With HSE06, we obtain for IrCo (001) (I41/amd, tetragonal) (7.4 Å film) a net spin moment of 1.29 Bohr magnetons per atom.
Calculations on Sr2MnTeO6 (100) (I4/m, tetragonal) (11.2 Å film) with HSE06 (remark: not the ground state) yield a net spin moment of 0.40 Bohr magnetons per atom.
With PBEsol, we obtain for KGdS2 (11-20) (R-3m, rhombohedral) (6.1 Å film) a net spin moment of 1.75 Bohr magnetons per atom.
Calculations on MnPtCu2 (100) (I4/mmm, tetragonal) (7.4 Å film) with r2SCAN+rVV10 yield a net spin moment of 1.15 Bohr magnetons per atom.
Calculations on HfZrVSe6 (R3, rhombohedral) with MS-B86bl yield a net spin moment of 0.13 Bohr magnetons per atom.
With PBEsol, we obtain for Co2AuCuSn4 (10-10) (P-3m1, trigonal) (3.5 Å film) (remark: doubtful) a net spin moment of 0.17 Bohr magnetons per atom.
With optB88-vdW, we obtain for CoPt2Cu4 (P1, triclinic) a net spin moment of 0.28 Bohr magnetons per atom.
With PBEsol+SOC, we obtain for MnAl2Ga (P42/mnm, tetragonal) a net spin moment of 0.25 Bohr magnetons per atom.
Calculations on BaMgRu2O8 (I-4) with HSE06 yield a net spin moment of 0.17 Bohr magnetons per atom.
Calculations on L12 MnPt3 (Pm-3m, cubic) with HSE06 yield a net spin moment of 1.24 Bohr magnetons per atom. Experimentally, it has a saturation moment per atom of 1.03 μB (Cu3Au type, 77 K).
With rVV10, we obtain for a sheet of manganese disulfide (R-3m, rhombohedral) (2 layers) a net spin moment of 0.98 Bohr magnetons per atom.
With TASK, we obtain for Mg2MnCdS2Te2 (Cm) a net spin moment of 0.63 Bohr magnetons per atom.